First-principles data

Within r2SCAN+rVV10, Ni3Ga in Pm-3m is found to have a density of states within about 0.2 eV of the Fermi energy of 0.598 states/eV per atom, a mean Fermi velocity ⟨vF⟩ of 3.037 10⁵ m/s, a spin polarization near the Fermi level of -62.21 % and a highest spin magnetic moment among all atomic sites of 0.345 μ_B. FeNi5 in P-6m2, No. 187 was studied in r2SCAN, where its density of states within about 0.2 eV of the Fermi energy equals 1.042 states/eV per atom, its spin polarization near the Fermi level equals -72.88 % and its highest spin magnetic moment among all atomic sites equals 2.832 μ_B. Within r2SCAN, ScRh2Pt in P4/mmm, No. 123 is found to have a density of states within about 0.2 eV of the Fermi energy of 0.779 states/eV per atom, a mean Fermi velocity ⟨vF⟩ of 4.759 10⁵ m/s, a Drude plasma energy ħω_p averaged over directions of 6.104 eV, a basal-plane Drude plasma energy ħω_p of 5.978 eV, a Drude plasma energy ħω_p along the c axis of 6.350 eV and a ρ0λ averaged over transport directions of 7.405 10⁻¹⁶ Ω m². Within LDA (VWN), NbCo2Cu in P4/mmm, No. 123 (on the lattice of NbRh2Cu) is found to have a density of states within about 0.2 eV of the Fermi energy of 0.277 states/eV per atom, a mean Fermi velocity ⟨vF⟩ of 3.402 10⁵ m/s and a highest spin magnetic moment among all atomic sites of 0.000 μ_B. Sc4CS3 in I4/mmm was studied in optB86b-vdW, where its density of states within about 0.2 eV of the Fermi energy equals 0.367 states/eV per atom. L12 FePd3 in Pm-3m, No. 221 (at 7.5 GPa) was studied in WC, where its density of states within about 0.2 eV of the Fermi energy equals 0.927 states/eV per atom, its mean Fermi velocity ⟨vF⟩ equals 2.971 10⁵ m/s, its spin polarization near the Fermi level equals -49.16 % and its highest spin magnetic moment among all atomic sites equals 3.288 μ_B. Experiment gives FePd3 (Cu3Au type, Pm-3m) at ambient pressure an ordered moment of 2.7 μB (for Fe). Within LAK, HfNbN2 in P-3m1, No. 164 is found to have a density of states within about 0.2 eV of the Fermi energy of 0.170 states/eV per atom. Within r2SCAN+D3(BJ), Au2AgAl in R-3m, No. 166 is found to have a density of states within about 0.2 eV of the Fermi energy of 0.216 states/eV per atom, a mean Fermi velocity ⟨vF⟩ of 9.400 10⁵ m/s, a Drude plasma energy ħω_p averaged over directions of 6.334 eV, a basal-plane Drude plasma energy ħω_p of 6.212 eV, a Drude plasma energy ħω_p along the c axis of 6.572 eV and a ρ0λ averaged over transport directions of 14.01 10⁻¹⁶ Ω m². TaPd2 in Immm, No. 71 (-2.25% biaxial strain in the (100) plane, other dimensions held) was studied in HSE06, where its density of states within about 0.2 eV of the Fermi energy equals 0.423 states/eV per atom, its mean Fermi velocity ⟨vF⟩ equals 6.128 10⁵ m/s, its E(ε) − E(0) equals 26.55 meV/atom and its ⟨σ∥⟩ (tension positive) equals -13.04 GPa. Within r2SCAN, MgAlIn2 in I-4m2, No. 119 is found to have a density of states within about 0.2 eV of the Fermi energy of 0.374 states/eV per atom and a mean Fermi velocity ⟨vF⟩ of 13.16 10⁵ m/s. Ti2NiAu in P4mm, No. 99 (-1.2% biaxial strain in the (100) plane) was studied in SCAN, where its density of states within about 0.2 eV of the Fermi energy equals 0.761 states/eV per atom and its mean Fermi velocity ⟨vF⟩ equals 2.877 10⁵ m/s. Within HSE06, Hf4RhZn in P4/mmm, No. 123 (+3% biaxial strain in the (001) plane, other dimensions held) is found to have a density of states within about 0.2 eV of the Fermi energy of 0.423 states/eV per atom, an E(ε) − E(0) of 30.87 meV/atom and a ⟨σ∥⟩ (tension positive) of 8.143 GPa. Within BEEF-vdW, V5RuSi2 in P-4m2, No. 115 (on the lattice of V5RuGe2) is found to have a density of states within about 0.2 eV of the Fermi energy of 0.571 states/eV per atom. Within LDA, α′-Ag3In in Pm-3m (+3.38% shear strain between [001] and [110]) is found to have a density of states within about 0.2 eV of the Fermi energy of 0.284 states/eV per atom, a mean Fermi velocity ⟨vF⟩ of 12.41 10⁵ m/s and a shearing stress (τ) of 1.110 GPa. Ru2PtCuAl2 in C2, No. 5 was studied in r2SCAN+rVV10, where its density of states within about 0.2 eV of the Fermi energy equals 0.541 states/eV per atom. Ca2AgIn in Fm-3m, No. 225 was studied in r2SCAN, where its density of states within about 0.2 eV of the Fermi energy equals 0.607 states/eV per atom, its mean Fermi velocity ⟨vF⟩ equals 6.853 10⁵ m/s, its Drude plasma energy ħω_p averaged over directions equals 5.449 eV and its ρ0λ averaged over transport directions equals 12.35 10⁻¹⁶ Ω m². Within LAK, Ag2Sb in Fm-3m, No. 225 (on the lattice of Rh2Sb) is found to have a density of states within about 0.2 eV of the Fermi energy of 0.308 states/eV per atom and a mean Fermi velocity ⟨vF⟩ of 11.08 10⁵ m/s. Within HSE06, IrNi2MgB in P4/mmm, No. 123 (on the lattice of IrNi2InB) is found to have a density of states within about 0.2 eV of the Fermi energy of 0.127 states/eV per atom and a highest spin magnetic moment among all atomic sites of 0.071 μ_B. CaYIr4 in F-43m, No. 216 (+2% biaxial strain in the (001) plane) was studied in HSE06, where its density of states within about 0.2 eV of the Fermi energy equals 0.681 states/eV per atom, its E(ε) − E(0) equals 11.56 meV/atom and its ⟨σ∥⟩ (tension positive) equals 5.149 GPa. Within optB88-vdW, WMo5 in Cmmm, No. 65 is found to have a density of states within about 0.2 eV of the Fermi energy of 0.620 states/eV per atom. Within HSE06, ordered Sc2Si0.5Ge0.5S in I-4m2, No. 119 is found to have a density of states within about 0.2 eV of the Fermi energy of 0.123 states/eV per atom. RhCu2Al in P4mm, No. 99 was studied in HISS, where its density of states within about 0.2 eV of the Fermi energy equals 0.226 states/eV per atom and its mean Fermi velocity ⟨vF⟩ equals 8.110 10⁵ m/s. Sc2CdGa in Fm-3m, No. 225 (on the lattice of Sc2ZnGa) was studied in r2SCAN, where its density of states within about 0.2 eV of the Fermi energy equals 0.702 states/eV per atom and its mean Fermi velocity ⟨vF⟩ equals 2.877 10⁵ m/s. Within PBEsol, LiAuSn in P6_3/mmc, No. 194 is found to have a density of states within about 0.2 eV of the Fermi energy of 0.236 states/eV per atom, a Drude plasma energy ħω_p averaged over directions of 6.379 eV, a basal-plane Drude plasma energy ħω_p of 5.528 eV, a Drude plasma energy ħω_p along the c axis of 7.807 eV, a ρ0λ averaged over transport directions of 13.27 10⁻¹⁶ Ω m² and a basal-plane resistivity scaling figure of merit (ρ0λ) of 16.10 10⁻¹⁶ Ω m². Within PBEsol, ZrNiAl in P6_3/mmc, No. 194 is found to have a density of states within about 0.2 eV of the Fermi energy of 0.530 states/eV per atom, a Hill shear modulus of 37.38 GPa, a VRH Young's modulus of 103.2 GPa, a C11 of 196.3 GPa, a C12 of 173.7 GPa and a C13 of 73.08 GPa. NiAg2In in I4/mmm, No. 139 was studied in optB86b-vdW, where its density of states within about 0.2 eV of the Fermi energy equals 0.449 states/eV per atom. SrCu in R-3m, No. 166 (-3% uniaxial strain along [0001], other dimensions held) was studied in MN12-L, where its density of states within about 0.2 eV of the Fermi energy equals 0.629 states/eV per atom and its mean Fermi velocity ⟨vF⟩ equals 4.219 10⁵ m/s. Within r2SCAN+D3(BJ), Nb5Ga in P2/m, No. 10 (-1.5% uniaxial strain along [100]) is found to have a density of states within about 0.2 eV of the Fermi energy of 0.848 states/eV per atom. Within mTASK, Ga3AlPBi3 in Pmm2, No. 25 is found to have a density of states within about 0.2 eV of the Fermi energy of 0.013 states/eV per atom. Ni4AuAl3 in P4/mmm was studied in TPSS, where its density of states within about 0.2 eV of the Fermi energy equals 0.463 states/eV per atom. MoRuNi2 in I-4m2, No. 119 was studied in r2SCAN+rVV10, where its density of states within about 0.2 eV of the Fermi energy equals 0.899 states/eV per atom and its mean Fermi velocity ⟨vF⟩ equals 2.865 10⁵ m/s. quaternary Heusler MnCoNiSn in F-43m, No. 216 was studied in HSE06, where its density of states within about 0.2 eV of the Fermi energy equals 0.164 states/eV per atom, its spin polarization near the Fermi level equals 50.24 % and its highest spin magnetic moment among all atomic sites equals 4.121 μ_B.